When the reaction O-TiBr3* + H2O → O-TiBr2(OH)* + HBr (co-reactant's ligand exchange; following O-H* + TiBr4 → O-TiBr3* + HBr; the grafted Ti is bonded to one O of the surface) on α-cristobalite SiO2(101) with 4.9 single silanols per nm² (1.63 nm² cell) is calculated with r2SCAN+rVV10 (remark: so low a frequency is only rough), the lower bound on the imaginary barrier frequency ω‡ is 72 1/cm.